Calculated properties

tetragonal Ir<sub>3</sub>Rh (I4/mmm), neutral rhodium antisite on the iridium site (site 1 of 2), 32-atom cell, Rh-rich; GGA-PBEsol; defect formation enthalpy ΔH<sub>f</sub> -0.09 eV
NaCl-type SrS; r²SCAN (remark: doubtful: it includes the strain energy of another functional's geometry); heat of formation -2.44 eV per atom [experimental value: formation enthalpy = -108.1 kcal/mol (NaCl type)]
beta-NiAs<sub>2</sub>(010), 14.4 Å film; GGA-PBE (remark: doubtful: it includes the strain energy of another functional's geometry); γ<sub>surf</sub> 0.92 J/m2
MgZnSe2 (P3m1); GGA-PBE; hole effective mass (harmonic mean over directions) 0.344 m0; polycrystalline shear modulus in the Voigt-Reuss-Hill approximation 19.48 GPa; VRH Young's modulus 51.70 GPa; elastic stiffness coefficient c<sub>11</sub> 77.50 GPa; elastic stiffness coefficient c<sub>12</sub> 38.67 GPa